We ran r2SCAN+rVV10 on a (110)-cut slab of B1-GaN (Fm-3m) with 9 cationic layers and vacuum on both sides (pristine surface) (remark: not checked against measurements; it may have no barrier to the lower form; only metastable) and found that its surface stress f along the 2.98 Å cell axis (f > 0 for tension) is -5.27 N/m, its surface stress component perpendicular to the 2.98 Å axis (positive in tension) is 7.54 N/m and its shear surface stress along the 2.98 Å cell edge (absolute value) is 0.02 N/m.